Calculated properties

At the DFT-LDA level, Ag3Rb2CsAs2 [R-3m, No. 166] (remark: doubtful: it includes the strain energy of another functional's geometry) shows a mixing energy relative to Cs3Ag3As2 and Rb3Ag3As2 in the R-3m structure of -13.02 meV/atom.